DFT results

γ-WO3 by DFT-HSE06 -> calculated minimum vertical gap between the valence and conduction bands 2.93 eV, calculated band gap including spin-orbit coupling 2.85 eV, calculated direct gap Eg,dir with spin-orbit coupling included 2.85 eV; vs lab value: smallest direct gap = 3.5 eV (direct optical gap, photoelectrochemical), band gap = 2.8 eV (monoclinic)
CuIr2Rh3 (No. 123) by DFT-r2SCAN -> interband ε2 at 0.5 eV 184, interband ε2 at 0.75 eV 112, interband ε2 at 1 eV 78, interband ε2 at 1.25 eV 60, interband ε2 at 1.5 eV 50, interband ε2 at 2 eV 34